| compound | space group | functional | remark | result |
|---|---|---|---|---|
| ordered Ge0.1Si0.9 | R3m, rhombohedral | PBEsol | - | elastic constant C13 42.60 GPa; elastic constant C33 188.1 GPa; elastic constant C44 54.95 GPa; Poisson's ratio (Hill average) 0.228; Vickers hardness (empirical estimate) 9.159 GPa; longitudinal speed of sound in a polycrystal 8.039 km/s |
| MgNi2La | R-3m, rhombohedral | PBEsol | - | elastic constant C13 43.85 GPa; elastic constant C33 100.2 GPa; elastic constant C44 27.96 GPa; Drude plasma energy (mean over directions) 3.927 eV; Drude plasma energy (in the basal plane) 4.345 eV; resistivity times mean free path, ρλ (mean over directions) 14.12 10⁻¹⁶ Ω m² |
| Ir4As4Se3S | R3 | PBEsol | - | elastic constant C13 119.9 GPa; elastic constant C33 306.1 GPa; elastic constant C44 125.6 GPa; Poisson's ratio (Hill average) 0.246; longitudinal speed of sound in a polycrystal 5.455 km/s; transverse speed of sound in a polycrystal 3.167 km/s |
| Ru2VMg | P4/mmm, tetragonal | PBEsol | - | elastic constant C13 119.5 GPa; elastic constant C33 221.6 GPa; elastic constant C44 78.21 GPa; Drude plasma energy (mean over directions) 5.059 eV; Drude plasma energy (in the basal plane) 5.663 eV; Drude plasma energy (along c) 3.558 eV |
| Sc2MgGeO6 | R-3, rhombohedral | PBEsol | - | elastic constant C13 61.08 GPa; elastic constant C33 225.9 GPa; elastic constant C44 71.02 GPa; Poisson's ratio (Hill average) 0.257; longitudinal speed of sound in a polycrystal 7.576 km/s; transverse speed of sound in a polycrystal 4.332 km/s |
| Ga2GeSe | I-42d | PBEsol | - | elastic constant C13 41.57 GPa; elastic constant C33 88.98 GPa; elastic constant C44 40.67 GPa; Poisson's ratio (Hill average) 0.264; longitudinal speed of sound in a polycrystal 4.424 km/s; transverse speed of sound in a polycrystal 2.506 km/s |
| Zn3Hg2CdS6 | P3m1, trigonal | PBEsol | - | elastic constant C13 47.94 GPa; elastic constant C33 126.3 GPa; elastic constant C44 19.51 GPa; Poisson's ratio (Hill average) 0.349; longitudinal speed of sound in a polycrystal 4.140 km/s; transverse speed of sound in a polycrystal 1.995 km/s |
| AgBaN2 | P4/mmm, tetragonal | WC | - | elastic constant C13 43.70 GPa; elastic constant C33 89.05 GPa; elastic constant C44 34.71 GPa; Poisson's ratio (Hill average) 0.353; longitudinal speed of sound in a polycrystal 4.242 km/s; transverse speed of sound in a polycrystal 2.023 km/s |
| Ru2MoMn3 | P4/mmm, tetragonal | PBEsol | doubtful | elastic constant C13 192.4 GPa; elastic constant C33 329.8 GPa; elastic constant C44 111.2 GPa; largest spin moment on one atom 2.774 μB; Poisson's ratio (Hill average) 0.332; longitudinal speed of sound in a polycrystal 5.997 km/s |
| CdSnBr6 | R-3 | BEEF-vdW | - | elastic constant C13 13.80 GPa; elastic constant C33 39.19 GPa; elastic constant C44 10.18 GPa; Poisson's ratio (Hill average) 0.285; longitudinal speed of sound in a polycrystal 2.636 km/s; transverse speed of sound in a polycrystal 1.446 km/s |
| ZnIrLa | P-6m2, hexagonal | rev-vdW-DF2 | - | elastic constant C13 63.53 GPa; elastic constant C33 108.9 GPa; elastic constant C44 28.31 GPa; Poisson's ratio (Hill average) 0.427 |
| ordered Cs0.5Na0.5ZnSb | P-3m1, trigonal | PBEsol | - | elastic constant C13 11.31 GPa; elastic constant C33 23.07 GPa; elastic constant C44 13.66 GPa; Poisson's ratio (Hill average) 0.212; longitudinal speed of sound in a polycrystal 3.255 km/s; transverse speed of sound in a polycrystal 1.967 km/s |
| HfYN2 | R-3m, rhombohedral | PBEsol | - | elastic constant C13 129.1 GPa; elastic constant C33 424.7 GPa; elastic constant C44 179.1 GPa; Poisson's ratio (Hill average) 0.206; longitudinal speed of sound in a polycrystal 6.770 km/s; transverse speed of sound in a polycrystal 4.121 km/s |
| ordered Ga0.5In0.5AlO3 | P-3m1, trigonal | PBEsol | - | elastic constant C13 126.5 GPa; elastic constant C33 343.0 GPa; elastic constant C44 118.4 GPa; Poisson's ratio (Hill average) 0.299; longitudinal speed of sound in a polycrystal 7.795 km/s; transverse speed of sound in a polycrystal 4.170 km/s |
| TiCu2Li2S4 | I-42m, tetragonal | HISS | - | elastic constant C13 26.43 GPa; elastic constant C33 52.22 GPa; elastic constant C44 14.73 GPa; Poisson's ratio (Hill average) 0.286; longitudinal speed of sound in a polycrystal 4.774 km/s; transverse speed of sound in a polycrystal 2.613 km/s |
| HfPtPdZn | I-4m2 | PBEsol | - | elastic constant C13 167.9 GPa; elastic constant C33 277.7 GPa; elastic constant C44 77.17 GPa; Drude plasma energy (mean over directions) 2.094 eV; Drude plasma energy (in the basal plane) 2.493 eV; Drude plasma energy (along c) 0.856 eV |
| InAgHf2 | P4/mmm, tetragonal | HISS | - | elastic constant C13 90.58 GPa; elastic constant C33 150.8 GPa; elastic constant C44 68.75 GPa; Poisson's ratio (Hill average) 0.321; longitudinal speed of sound in a polycrystal 3.823 km/s; transverse speed of sound in a polycrystal 1.964 km/s |
| SnAg2MgS4 | P-42m, tetragonal | PBEsol | - | elastic constant C13 55.65 GPa; elastic constant C33 75.58 GPa; elastic constant C44 22.11 GPa; Poisson's ratio (Hill average) 0.385; longitudinal speed of sound in a polycrystal 4.347 km/s; transverse speed of sound in a polycrystal 1.879 km/s |
| CdLiKSe2 | I-4m2, tetragonal | PBEsol | - | elastic constant C13 11.83 GPa; elastic constant C33 42.32 GPa; elastic constant C44 4.34 GPa; Poisson's ratio (Hill average) 0.316 |
| ordered Mg0.5Cd0.25Zn0.25S | P3m1, trigonal | PBEsol | - | elastic constant C13 44.83 GPa; elastic constant C33 101.7 GPa; elastic constant C44 16.45 GPa; Poisson's ratio (Hill average) 0.358; longitudinal speed of sound in a polycrystal 5.160 km/s; transverse speed of sound in a polycrystal 2.424 km/s |
| Sn2YMg | P4/mmm, tetragonal | LDA | - | elastic constant C13 48.21 GPa; elastic constant C33 119.0 GPa; elastic constant C44 31.72 GPa; Poisson's ratio (Hill average) 0.314; longitudinal speed of sound in a polycrystal 4.067 km/s; transverse speed of sound in a polycrystal 2.117 km/s |
| Sr2Sc | R-3m | HISS | - | elastic constant C13 10.48 GPa; elastic constant C33 30.94 GPa; elastic constant C44 6.99 GPa; Poisson's ratio (Hill average) 0.327; longitudinal speed of sound in a polycrystal 3.049 km/s; transverse speed of sound in a polycrystal 1.547 km/s |
| Li2CdBr4 | P-42m | PBEsol | - | elastic constant C13 12.60 GPa; elastic constant C33 18.48 GPa; elastic constant C44 9.58 GPa; Poisson's ratio (Hill average) 0.322; longitudinal speed of sound in a polycrystal 2.354 km/s; transverse speed of sound in a polycrystal 1.206 km/s |
| Zn2NiCo | P4/mmm, tetragonal | HSE06 | - | elastic constant C13 137.4 GPa; elastic constant C33 211.4 GPa; elastic constant C44 127.8 GPa; Poisson's ratio (Hill average) 0.282; longitudinal speed of sound in a polycrystal 5.548 km/s; transverse speed of sound in a polycrystal 3.054 km/s |
| SnHf2SSe5 | P3m1, trigonal | vdW-DF2 | - | elastic constant C13 8.44 GPa; elastic constant C33 27.16 GPa; elastic constant C44 5.30 GPa; Poisson's ratio (Hill average) 0.258 |
| ZnCu2Au | I-4m2, tetragonal | PBEsol | - | elastic constant C13 141.4 GPa; elastic constant C33 187.5 GPa; elastic constant C44 59.43 GPa; Drude plasma energy (mean over directions) 8.526 eV; Drude plasma energy (in the basal plane) 8.221 eV; Drude plasma energy (along c) 9.106 eV |
| ordered RbGa0.5Al0.5O2 | I-4, tetragonal | PBEsol | - | elastic constant C13 56.44 GPa; elastic constant C33 74.87 GPa; elastic constant C44 34.26 GPa; Poisson's ratio (Hill average) 0.312; longitudinal speed of sound in a polycrystal 5.061 km/s; transverse speed of sound in a polycrystal 2.646 km/s |
| Ba2AlO3Cl | P4/nmm | PBEsol | - | elastic constant C13 37.68 GPa; elastic constant C33 65.44 GPa; elastic constant C44 34.28 GPa; Poisson's ratio (Hill average) 0.252; longitudinal speed of sound in a polycrystal 4.623 km/s; transverse speed of sound in a polycrystal 2.662 km/s |
| B3AlP2Sb2 | P3m1, trigonal | HSE06 | - | elastic constant C13 35.53 GPa; elastic constant C33 291.3 GPa; elastic constant C44 68.09 GPa; Poisson's ratio (Hill average) 0.195; Vickers hardness (empirical estimate) 12.90 GPa; longitudinal speed of sound in a polycrystal 7.098 km/s |
| Mg3BeS3Se | R3m, rhombohedral | PBEsol | - | elastic constant C13 40.54 GPa; elastic constant C33 120.5 GPa; elastic constant C44 12.26 GPa; Poisson's ratio (Hill average) 0.367; longitudinal speed of sound in a polycrystal 5.728 km/s; transverse speed of sound in a polycrystal 2.629 km/s |
| YKTe2 | P-3m1, trigonal | SG4 | - | elastic constant C13 15.91 GPa; elastic constant C33 55.23 GPa; elastic constant C44 16.60 GPa; Poisson's ratio (Hill average) 0.258; longitudinal speed of sound in a polycrystal 3.365 km/s; transverse speed of sound in a polycrystal 1.921 km/s |
| ordered Cd0.25Zn0.75S0.75Se0.25 | R3m, rhombohedral | PBEsol | - | elastic constant C13 43.98 GPa; elastic constant C33 130.8 GPa; elastic constant C44 22.61 GPa; Poisson's ratio (Hill average) 0.327; longitudinal speed of sound in a polycrystal 4.721 km/s; transverse speed of sound in a polycrystal 2.392 km/s |